tetragonal strontium titanium nickel arsenide SrTiNiAs2 (I-4m2) / PET-OMat-S (machine-learned potential) / G_VRH 28.47 GPa / isotropic Young's modulus in the Voigt–Reuss–Hill (VRH) scheme 74.47 GPa / elastic tensor component C11 113.2 GPa / elastic tensor component C12 45.71 GPa / elastic tensor component C13 46.47 GPa / elastic tensor component C33 83.47 GPa
tetragonal BeCa3N2O (P4/mmm) / TPSS / hole conductivity effective mass (directional harmonic mean) 0.726 m_e
Ag2ZnGeSe4 (I-42m) / DFT (PBEsol) / volume per atom 24.2 A^3/atom
tetragonal Ta-Ag-Pt-Zn compound TaAgPtZn (I-4m2) / vdW-DF / DOS within ~0.2 eV of E_F 0.369 states/eV per atom / avg. Fermi velocity v_F 3.005 10⁵ m/s
monoclinic Ta-V-Sn compound Ta5VSn6 (C2/m) / DFT (r2SCAN) / crystal density 10.24 g/cc / average nearest-neighbor distance ⟨d_NN⟩ 2.844 Å / unit-cell parameter a 11.43 Å / cell length b 9.549 Å / unit-cell parameter c 5.723 Å / β angle of the conventional unit cell 120.0 degrees
AlGa3Sb3As (Pm) / DFT (r2SCAN) / crystal density 5.128 g/cc / average nearest-neighbor distance ⟨d_NN⟩ 2.562 Å / unit-cell parameter a 7.006 Å / cell length b 4.249 Å / unit-cell parameter c 7.358 Å / β angle of the conventional unit cell 90.01 degrees
orthorhombic Ta-Al-Ru compound TaAlRu3 (Cmcm) / DFT (PBEsol) / DOS within ~0.2 eV of E_F 0.649 states/eV per atom
trigonal lutetium zirconium nitride Lu3Zr2N4 (P-3m1) / DFT (r2SCAN) / room-temperature resistivity 59.5 uOhm cm
monoclinic S5SeSr6 (C2/m), (001) biaxial strain, ε = +2.25% / MACE-MPA-0 (machine-learned potential) / strain energy E_s 7.663 meV per atom / half-trace of the in-plane stress tensor (compression negative) 1.872 GPa
rhombohedral N2SiZn (R3m), 2.5 GPa / PET-OMAD-S+D3(BJ) (machine-learned potential) / volume per atom 10.1 A^3/atom
triclinic Ga2HgSeTe3 (P1) / DFT (LDA) (remark: doubtful: it includes the strain energy of another functional's geometry) / ΔH_f -0.30 eV atom⁻¹
monoclinic GeSi3 (P2/m), (010) biaxial strain, ε = -0.5% / DFT (PBEsol) / volume per atom 20.5 A^3/atom